Calculated properties

Zn$_4$STe$_3$ in P3m1, trigonal, Bi substitutional on Te (site 2 of 3), 1 in every 12 substituted by r2SCAN (remark: doubtful: the moment doesn't fit the electron count, so bands are partly filled on this k-mesh) → net spin moment of the cell 0.558 μB, largest spin moment on one atom 0.158 μB
YHfNi$_2$Al$_4$ in Amm2, orthorhombic, (0 1 0) facet, slab thickness = 10.1 Å by PBEsol → density of states within about 0.2 eV of the Fermi level 0.517 states/eV per atom
HfTiSnSe$_5$S in Cm, monoclinic by r2SCAN+D3(BJ) → formation energy -1.11 eV/atom
K$_2$MgC$_2$O$_6$ in R$\bar{3}$m, rhombohedral, neutral C vacancy, 33-atom simulation cell by PBEsol (remark: doubtful) → computed widest gap near the Fermi level 2.399 eV, computed gap between filled and empty levels 0.198 eV
Ti$_5$MoZn$_4$ in P4/mmm, tetragonal, (1 1 0) facet, slab thickness = 4.5 Å by HSE06 → density of states within about 0.2 eV of the Fermi level 0.553 states/eV per atom
Sc$_2$ZnGa in P4/mmm, tetragonal, Si substitutional on Ga, 1 in every 8 substituted by LDA (remark: doubtful: it includes the strain energy of another functional's geometry) → substitution energy -0.10 eV
V3B2 in P4/mbm, (100) surface, 5.7 Å film by PET-OMat-S (machine-learned potential) → surface energy 3.73 J/m2
Zr$_2$TiSn$_2$Se$_{10}$ in C2/m, monoclinic, two-dimensional crystal, 2-layer by r2SCAN → ionization potential 6.00 eV
Ca$_2$Ir$_2$Al$_3$ in C2/m, monoclinic, (1 0 0) facet, slab thickness = 9.4 Å by N12 → work function 3.14 eV
Sc2PdCuAl4 in Amm2, Nb substituting for Sc (next to 10 Al and 3 Cu), 1 in 8 by LDA (remark: doubtful: it includes the strain energy of another functional's geometry) → substitution energy 1.24 eV
Ti$_2$AlN in R3m, rhombohedral, neutral Ti vacancy (site 2 of 2), 28-atom supercell, elemental reference states by SevenNet-l3i5 (machine-learned potential) → formation energy 2.83 eV
Zr2V3Al in R-3m by HSE06 → density of states within about 0.4 eV of the Fermi level 1.157 states/eV per atom, shear modulus (Hill average) 26.15 GPa, Young's modulus (Hill average) 73.86 GPa, elastic constant C11 156.2 GPa, elastic constant C12 129.3 GPa, elastic constant C13 124.0 GPa
Zr$_2$Ni$_2$Au in P4/mbm, tetragonal, (1 0 0) facet, slab thickness = 10.4 Å by HSE06 (remark: doubtful: it includes the strain energy of another functional's geometry) → surface energy 2.04 J/m2
1T-NbTe$_2$, two-dimensional crystal, 4-layer by r2SCAN+D3(BJ) → work function 4.73 eV
CsTlTeSe$_2$ in C2/m, monoclinic by r2SCAN → lattice constant a 14.87 Å, lattice constant b 5.424 Å, lattice constant c 11.81 Å, density 5.565 g/cm³, mean distance to the nearest neighbour 2.959 Å, β of the conventional cell 128.7 °
Ca$_2$Pd$_3$AuGa$_4$ in C222, orthorhombic, Sn substitutional on Ga (site 2 of 3), 1 in every 12 substituted by PBEsol → mean distance from the doped site to its 4 nearest neighbours 2.654 Å, change in volume per atom 0.765 %
Cs2PbZn2S4 in C2/m, Te substituting for S (3-fold site), 1 in 12 by DSH → computed widest gap near the Fermi level 2.817 eV, computed gap between filled and empty levels 2.817 eV
TiNiAl$_2$ in P3m1, trigonal, neutral Al-on-Ti antisite defect, 36-atom simulation cell by r2SCAN → density of states within about 0.4 eV of the Fermi level 0.589 states/eV per atom
RuPd$_5$GeSi$_2$ in Amm2, orthorhombic, (1 1 0) facet, slab thickness = 3.5 Å by r2SCAN+SOC (remark: doubtful: it includes the strain energy of another functional's geometry) → surface energy 1.56 J/m2
PtPd$_4$Bi, (010)-oriented film, thickness t ≈ 8 Å (ordered-cell indices), Ni substitution at the outermost Pd sites by HSE12 → magnetic moment 0.37 μB/atom
C15 TiCo$_2$ in Fd$\bar{3}$m, cubic by PBEsol → density of states within about 0.4 eV of the Fermi level 1.394 states/eV per atom
Hf$_3$Ru$_2$Ni in P4/mmm, tetragonal, (1 1 0) facet, slab thickness = 9.0 Å by SevenNet-0 (machine-learned potential) → surface energy 1.52 J/m2
Ba$_2$CuAg$_3$O$_4$ in C2/m, monoclinic by HSE03 (remark: doubtful: it includes the strain energy of another functional's geometry) → energy of mixing from BaAg2O2 and BaCu2O2 in the I41/amd structure -2.475 meV/atom
Ga$_2$Al$_3$BAs$_6$ in Cm, monoclinic, neutral B vacancy, 72-atom supercell, elemental reference states by r2SCAN+D3(BJ) (remark: doubtful: it includes the strain energy of another functional's geometry) → formation energy 1.53 eV
CrAlF$_6$ in R$\bar{3}$, rhombohedral, neutral Al vacancy, 32-atom supercell, elemental reference states by optB88-vdW (remark: doubtful: it includes the strain energy of another functional's geometry) → formation energy 10.86 eV
Y$_2$InAlN$_4$ in Pm, monoclinic, neutral N vacancy (site 4 of 4), 32-atom simulation cell by PBEsol (remark: doubtful: the moment doesn't fit the electron count, so bands are partly filled on this k-mesh) → net spin moment of the cell 0.784 μB, largest spin moment on one atom 0.091 μB
Cs$_2$Zn$_2$STe$_2$ in C2/m, monoclinic by r2SCAN → hole mass (harmonic mean over directions) 0.591 m_e
Mo5Si3 in C2/c, Cu substituting for Si (next to 8 Mo and 2 Si), 1 in 12 by r2SCAN+rVV10 → density of states within about 0.4 eV of the Fermi level 0.579 states/eV per atom
Hf3ZrN in Pm-3m, neutral Zr vacancy, 35-atom cell by r2SCAN → mean outward shift of the defect site's first shell of neighbours 0.032 Å, largest shift of a host atom 0.061 Å
SrFe$_2$O$_6$ in P$\bar{3}$1m, trigonal by HSE06 → magnetic moment 0.67 μB/atom
BaCaZn in P4/mmm, Sr substituting for Ba, 12.5% Sr by r2SCAN+D3(BJ) → density of states within about 0.4 eV of the Fermi level 0.842 states/eV per atom
Ca$_3$STe$_2$ in P6$_3$/mmc, hexagonal, (10$\bar{1}$0) facet, slab thickness = 7.3 Å by LDA (remark: doubtful: the cells may differ in a second way, such as a distortion that only some of them made, so their differences needn't come from the stated change) → ionization potential 4.23 eV